Formula, Symmetry, Case, Method, Remark, Change in rigid work of separation per Ir atom relative to the pure crystal [eV], Maximum traction under rigid separation (estimated at the r2SCAN peak-traction opening) [GPa], "Relative shift of the maximum traction from the pure-crystal value, estimated at the opening of maximum traction in r2SCAN [%]"
cubic molybdenum, #229, "cleavage along a (100) plane doped with Ir at Mo sites, Ir coverage 2.52 atoms nm⁻² or 1 per 4 primitive 1×1 cells, no net cell charge, cleavage through a 1.58 Å interlayer gap", r²SCAN+rVV10 on r²SCAN geometries, not checked against measurements; r2SCAN probably overstates the clean faces' magnetism, -1.40, 41.5, -6.9